Calculated properties

compound & symmetry & system & functional & remark & defect formation energy [eV] \\
\hline
SnSi$_{5}$Ge$_{6}$ & Pmm2 & neutral Sn-on-Ge antisite ($\mathrm{Sn_{Ge}}$) (site 4 of 4), relative to the pure elements, supercell of 24 atoms & GGA-PBEsol & - & 0.40 \\
Ti$_{3}$Hf$_{2}$CN$_{4}$ & R3m & neutral Ti-on-Hf antisite ($\mathrm{Ti_{Hf}}$) (next to 3 C and 3 N), relative to the pure elements, supercell of 40 atoms & PET-OMat-S (machine-learned potential) & - & 0.12 \\
molybdenum mononitride & P6$_{3}$/mmc & neutral Mo vacancy ($\mathrm{V_{Mo}}$) (site 1 of 2), supercell of 32 atoms, under molybdenum-rich conditions & GGA-PBEsol & - & 1.51 \\
ordered ZnS$_{0.6}$Te$_{0.4}$ & C2 & neutral Te vacancy ($\mathrm{V_{Te}}$), relative to the pure elements, supercell of 40 atoms & GGA-PBEsol & - & 2.94 \\
LuSi$_{2}$TaO$_{8}$ & I$\bar{4}$ & neutral Si vacancy ($\mathrm{V_{Si}}$) (site 1 of 2), relative to the pure elements, supercell of 24 atoms & GGA-PBE & - & 12.37 \\
AgAu$_{2}$ & Immm & neutral Ag vacancy ($\mathrm{V_{Ag}}$), supercell of 27 atoms, under silver-rich conditions & GGA-PBEsol & - & 0.79 \\
Pb$_{2}$HfBa$_{3}$O$_{9}$ & P4/mmm & neutral Ba vacancy ($\mathrm{V_{Ba}}$) (site 1 of 2), relative to the pure elements, supercell of 30 atoms & r²SCAN & - & 9.90 \\
barium aluminum tantalate & Fm$\bar{3}$m & neutral Ta vacancy ($\mathrm{V_{Ta}}$), relative to the pure elements, supercell of 40 atoms & GGA-PBEsol & - & 17.25 \\
Al$_{12}$Mo$_{2}$NbTa & Pmmm & neutral Al vacancy ($\mathrm{V_{Al}}$) (site 1 of 6), relative to the pure elements, supercell of 32 atoms & PET-OMAD-S (machine-learned potential) & - & 0.99 \\
hafnium tetrachloride & P$\bar{1}$ & neutral Cl vacancy ($\mathrm{V_{Cl}}$) (1-fold site), supercell of 30 atoms, under chlorine-rich conditions & r2SCAN+rVV10 & doubtful: it includes the strain energy of another functional's geometry & 3.95 \\
beta-tin Si & I41/amd & neutral N interstitial, 32-atom cell, from the pure elements & GGA-PBE & doubtful: it includes the strain energy of another functional's geometry & 0.37 \\
trigonal barium disilicide & P$\bar{3}$m1 & neutral interstitial Ba ($\mathrm{Ba_{i}}$), supercell of 54 atoms, under silicon-rich conditions & r²SCAN & - & 5.44 \\